{"formula": "Fe-Co-Ni compound FeCo₂Ni₂", "sg": "R3m, #160", "case": "+0.75% biaxial strain in the (0001) plane", "xc": "PBEsol", "εzz (z normal to the (0001) plane) [%]": -0.381}